First-principles data

According to r2SCAN meta-GGA, FeSbSe (P2_1/c) has a vibrational free energy (50 K) of 37 meV/atom, a vibrational free energy (100 K) of 35 meV/atom, a vibrational free energy (200 K) of 20 meV/atom, a vibrational free energy (298 K) of -5 meV/atom, a vibrational free energy (600 K) of -123 meV/atom and a vibrational free energy (1000 K) of -339 meV/atom.

At the r2SCAN meta-GGA level, potassium octafluorotantalate (P6_3mc) shows a vibrational free energy (50 K) of 45 meV/atom, a vibrational free energy (100 K) of 42 meV/atom, a vibrational free energy (200 K) of 26 meV/atom, a vibrational free energy (298 K) of 0.0 meV/atom, a vibrational free energy (600 K) of -118 meV/atom and a vibrational free energy (1000 K) of -332 meV/atom.

According to r2SCAN meta-GGA, BeCN2 (I-4m2) has a vibrational free energy (50 K) of 131 meV/atom, a vibrational free energy (100 K) of 130 meV/atom, a vibrational free energy (200 K) of 127 meV/atom, a vibrational free energy (298 K) of 119 meV/atom, a vibrational free energy (600 K) of 69 meV/atom and a vibrational free energy (1000 K) of -44 meV/atom.

At the r²SCAN+U level, olivine MgFeSiO4 shows a vibrational free energy (50 K) of 81 meV/atom, a vibrational free energy (100 K) of 80 meV/atom, a vibrational free energy (200 K) of 74 meV/atom, a vibrational free energy (298 K) of 61 meV/atom, a vibrational free energy (600 K) of -12 meV/atom and a vibrational free energy (1000 K) of -161 meV/atom.